Computed values

Compound & Symmetry & System & Theory & Remark & Result \\
\hline
monoclinic HfO$_{2}$ & P2$_{1}$/c & complex formed by substitutional sulfur on the oxygen site and substitutional silicon on the hafnium site & HSE06 & a level of S_O–Si_Hf may be missing & magnetic moment (q = 0) 0 Bohr magnetons \\
α-Al2O3 & R-3c & Zn on Al's site next to Zn on Al's site & HSE06 & another spin is within 0.1 eV & magnetic moment (q = +2) 4 Bohr magnetons; magnetic moment (q = +1) 3 Bohr magnetons \\